Computed values

r2SCAN ΔSCF gives an O atom (neighbours Ga at 1.85 Å (which has 4 O), Ga at 1.86 Å (4 O), Zn at 2.10 Å (3 O); 3.36 Å from the defect) at an O vacancy (charge 0; the missing O was bonded to 2 Ga and 1 Zn; nearest metals Ga at 1.6 Å, Zn at 1.7 Å, Ga at 2.8 Å, Zn at 3.0 Å and Ga at 3.2 Å) in a-GaZnO (Ga:Zn = 1:1) (remark: not checked against measurements; a learned potential made the glass) an O 1s core-level shift (CLS) from the mean O binding energy in the pristine film of -0.43 eV.
optB88-vdW//rev-vdW-DF2 gives the reaction MoCp2Cl2* → MoCp2Cl* + Cl* on Mo(110) precovered with 24.0 B per nm² (supercell area of 1.75 nm²) (remark: the same calculation in rev-vdW-DF2 missed its lab check on clean surfaces' barriers; the search may have missed a lower arrangement of the layer) an energy barrier for the surface reaction from the adsorbed initial state of 0.35 eV and a transition-state energy relative to the gas-phase reactant of -1.78 eV.
ωB97M-V/SMD//B3LYP-D4 with no outer waters predicts that the aqueous [Hf(C5H7NO4)(OH)2(H2O)2] complex (distorted pentagonal bipyramidal, singlet, ligand bound by 1 amine N and 2 carboxyl O; ligand, in any protonation state: L-glutamate) has a net atomic charge of hafnium from intrinsic atomic orbitals of 1.69 e, an intrinsic atomic orbital charge on the L-glutamate ligand of -1.07 e, an IAO charge per coordinated H2O (avg.) of 0.17 e, a mean IAO fragment charge per hydroxido ligand of -0.48 e and a partial charge on the most positive H atom from intrinsic atomic orbital analysis of 0.439 e.
transition-state theory with Eckart tunneling on PW6B95-D3(BJ)//ωB97X-D3(BJ) predicts that the gas-phase protolysis ScCp3 + N2H4 → Sc(NH2NH)Cp2 + CpH (remark: the same calculation in ωB97M-V missed its lab check on rates) has a log10 rate constant (cm3 molecule-1 s-1, 100 °C, high-P limit) of -16.4, a log10 rate constant (cm3 molecule-1 s-1, 200 °C, high-P limit) of -16.1, a log10 rate constant (cm3 molecule-1 s-1, 300 °C, high-P limit) of -15.9 and a log10 rate constant (cm3 molecule-1 s-1, 400 °C, high-P limit) of -15.7.
PBEsol predicts that Sr-doped antipolar orthorhombic Pbca HfO2 with 3.12% Sr on the cation sites and 1.56% charge-compensating O vacancies on the O sites (in-plane lattice fixed to the polar phase's (001) plane at +2% biaxial strain, most stable orientation of this phase, one Hf31SrO63 special quasirandom structure) (remark: not checked against measurements) has an energy referenced to the polar Pca21 film of -29.2 meV per formula unit.
r2SCAN-D4//ωB97X-D3(BJ) predicts that the reactant complex of the protolysis reaction RuOF4 + HN(CH3)2 → RuO(N(CH3)2)F3 + HF in the gas phase (spin singlet) (remark: not checked against measurements) has an enthalpy relative to the separated reactants at 298 K of -134.3 kJ/mol.
RPBE on r2SCAN geometries predicts that tungsten diffusion via vacancies in Ti2AlC in P6_3/mmc, #194 (from substitutional W on the Al sublattice plus an Al vacancy, the most stable pair having W on an Ti site) (remark: not checked against measurements; activation energies built on it missed their lab check) has an activation energy for migration within the (001) plane of 1.29 eV and a highest saddle-point energy for solute jumps, relative to the most stable solute–vacancy pair of 1.28 eV.
r2SCAN+rVV10 gives EtOH adsorbed on fluorinated bixbyite Y2O3(111), with 9.3 F per nm² (non-dissociative adsorption, θ = 0.52 nm⁻²) (remark: one of several forms of this termination) an adsorption-induced deformation energy of the surface of 0.12 eV, a distortion energy of the adsorbate, E_dist,ads of 0.04 eV, an adsorbate-surface interaction energy relative to the deformed fragments of -1.21 eV and a non-local van der Waals contribution to the adsorption energy of -0.21 eV.
DD-PBE0 on HSE06 geometries predicts that a complex of magnesium replacing aluminum and gallium replacing aluminum (Mg_Al–Ga_Al) in wurtzite AlN in P6_3mc, #186 (charge 0, spin 1/2, about Cs symmetry, nucleus: N with 3 Al at 1.84 to 1.88 Å and 1 Mg at 1.99 Å, 3.31 Å from the atom with the most spin, mean of 2 alike) (remark: the sign means little, as η is near 1) has a ¹⁴N nuclear quadrupole coupling constant of 0.52 MHz.
optB86b-vdW predicts that a bilayer of GaSe-type Ga2SSe (S-Ga-Ga-Se from the bottom) on GaS midway between AbbA BccB and AbbA CaaC stacking (stacking order: bottom → top, anions: uppercase, in-plane lattices: strained to match) (remark: not checked against measurements) has an electrostatic potential difference (vacuum above minus vacuum below) of 250.1 mV.
r2SCAN on HSE06 geometries predicts that iridium replacing aluminum (Ir_Al) in corundum (Al2O3) (charge -2, spin 1, about C3 symmetry, nucleus: O with 3 Al at 1.77 to 1.89 Å and 1 Ir at 2.13 Å, 2.13 Å from the atom with the most spin, mean of 3 alike) (remark: this charge is never the stable one) has a ¹⁷O NQCC of 1.94 MHz and a Voronoi spin population of the atom of 0.066 electrons.
HISS predicts that a complex of a carbon vacancy and germanium replacing silicon (V_C–Ge_Si) in 4H-SiC (at the h site of Si and the k site of C, spin moment 0 μB in charge state +2 and 1 μB in charge state +1) (remark: such values missed their lab check) has a lattice relaxation energy in charge state +2, starting from the relaxed structure of charge state +1 of 0.68 eV, a S (q = +2, from the q = +1 geometry) of 17, an effective phonon energy at charge +2, +2/+1 configuration coordinate of 37 meV, a lattice relaxation energy in charge state +1, starting from the relaxed structure of charge state +2 of 0.53 eV, a S (q = +1, from the q = +2 geometry) of 13 and an effective phonon energy at charge +1, +2/+1 configuration coordinate of 36 meV.
RPBE on rescaled rev-vdW-DF2 geometries gives Ta in place of one Si atom 5.3 Å below the Si-terminated ZrSi2(021) surface (axes c < a < b, Ta relaxes off the site) (remark: the same calculation in rev-vdW-DF2 missed its lab check on pure metals) a substitutional energy of Ta at the Si site (μ_Ta and μ_Si from the pure solids) of 2.66 eV.
optB88-vdW//rev-vdW-DF2 gives the Ir(acac)* + H* ⟶ Ir* + Hacac* step on Ir(100) (Hacac: acetylacetone (enol), acac: acetylacetonate) (remark: this method puts whole depositions too far uphill) a Δ_rE for separately adsorbed species of 0.20 eV.
HSE06 on r2SCAN+rVV10 geometries predicts that antipolar orthorhombic (Pbca) HfO2 with Sr on 6.25% of the cation sites and compensating vacancies on 3.12% of the O sites (clamped to the polar phase's (001) plane at +2% biaxial strain, in its own lowest orientation, one quasi-random Hf30Sr2O62 cell) (remark: not checked against measurements) has an energy referenced to the polar Pca21 film of -21.2 meV per formula unit.
RPBE//rev-vdW-DF2 predicts that the reaction C2H5* → CH3* + CH2* on Al-terminated Ni2Al3(10-11) (remark: not checked against measurements) has a Δ_rE for separately adsorbed species of -0.45 eV.
HISS predicts that H at an interstitial site in amorphous In-W-Zn oxide (In:W:Zn = 3:1:2 at. ratio) (Fermi level at the conduction band edge, relative to ½H2) (remark: a learned potential made the glass; not checked against measurements; single trapped electrons weren't searched, and may be lower in hybrids) has a σ_Ef at the most stable site, over samples, q = +1 of 0.18 eV and a SD over samples of E_f at the most stable site (q = -1, hydride only at q = -1) of 0.20 eV.
r2SCAN+rVV10 predicts that the reaction C-C + HBr → C-Br + H-C of one molecule with one C-C bond in amorphous carbon hydrogenated to 36 at.% H (model composition C96H54) (at one 1.57 Å bond picked as typical, with the attacked C bonded to 1 H and 3 C, and the leaving C to 4 C at angles of 98°, 104° and 121° to the bond, before the molecule comes) (remark: the glass is a bond-switching model) has a QTAIM charge of the attacked C center of 0.02 e and a partial charge (Bader) on the leaving C of 0.00 e.
ωB97M-V//ωB97X-D3(BJ) predicts that the reactant complex of the gas-phase protolysis Si(CH3)3(N(CH3)2) + CH3CH2OH → Si(CH3)3(OCH2CH3) + HN(CH3)2 (spin singlet) (remark: not checked against measurements) has an enthalpy relative to the separated reactants at 298 K of -29.1 kJ/mol.
PBEsol predicts that the band of the C-C stretch of CH3 bonded to C (mixed with the rock of CH3 bonded to C; skeletal bend at C bonded to three C and N; the highest in wavenumber of 3 such; 4 modes per cell) at the reacting site after the step O-H* + Mo(NtBu)2(NMe2)2 → O-Mo(NtBu)2(NMe2)* + HNMe2 on low-cristobalite SiO2(101) (single-silanol coverage: 4.9 nm⁻²) (1.6 nm² surface cell) (remark: such values missed their lab check in r2SCAN+rVV10; the product may have lower forms) has an intensity-weighted average harmonic wavenumber of 1197 1/cm.
optB88-vdW//rev-vdW-DF2 gives the reaction Al(iPr-amd)I* → Al(iPr-amd)* + I* on Al/Cu-terminated η2-CuAl(001) (axes b < c < a) (iPr-amd: N,N'-diisopropylacetamidinate) (remark: this method puts whole depositions too far uphill) a Δ_rE for separately adsorbed species of 0.57 eV.
rev-vdW-DF2 gives Co(tmeda)Cl2 adsorbed on Co/Si-terminated CoSi(100) precovered with 3.8 I per nm² (1.56 nm² cell, tmeda: tetramethylethylenediamine) (remark: this method missed its lab check on clean surfaces; the search may have missed a lower arrangement of the layer) a binding energy to the surface (negative if bound) of -2.55 eV.
HSE06 on r2SCAN+rVV10 geometries gives polar orthorhombic (Pca21) ZrO2 with La on 6.25% of the cation sites and H on 3.12% of the anion sites (stress-free, one quasi-random Zr30La2O62H2 cell, uniform polarization reversal with oxygen crossing the cation planes, through Pbcm) a calculated electronic band gap (at the transition state) of 5.44 eV.
HSE06 ΔSCF on r2SCAN+rVV10 geometries gives a Si atom (bonded to H and 3 N) of intact adsorbed SiH(NMe2)3 on clean (100) surface of germanium with p(2×2) ordering of buckled dimers (adsorbate coverage of 0.78 per nm²) (remark: its lab check passed, but had no case like this) a binding energy E_b of the silicon 2p3/2 level with respect to the vacuum level of the surface without adsorbates (calibrated to one measured line) of 107.46 eV.